Simulation summary

WTiO₄ (Cmmm) by PBE+U => density of states N(E) averaged over approximately EF ± 0.2 eV 0.653 states/eV per atom
Fe₂PtNi (Pmmm) by PBEsol => density of states N(E) averaged over approximately EF ± 0.2 eV 0.633 states/eV per atom, mean magnitude of the group velocity on the Fermi surface 4.072 10⁵ m/s, spin polarization near the Fermi level -40.41 %, maximum atom-resolved spin moment 2.670 μ_B
Hf₅C₂N₃ (R-3m), +2.4% biaxial strain in the (0001) plane by PBE => density of states N(E) averaged over approximately EF ± 0.2 eV 0.233 states/eV per atom, average in-plane stress (tensile positive) 12.02 GPa
ThHg₂ (P6₃/mmc), -1.2% biaxial strain in the (10-10) plane by r²SCAN => density of states N(E) averaged over approximately EF ± 0.2 eV 0.319 states/eV per atom, E(ε) − E(0) 3.033 meV/atom, average in-plane stress (tensile positive) -1.513 GPa